Computed values

Compound  Space group  Functional  Result
AlPtHf  #190  r2SCAN meta-GGA  second-order elastic constant C11 266 GPa; second-order elastic constant C12 109 GPa; second-order elastic constant C13 161 GPa; second-order elastic constant C33 190 GPa; second-order elastic constant C44 106 GPa
Li2CrAsO7C  #11  HSE06 hybrid DFT  computed VBM–CBM gap 4.91 eV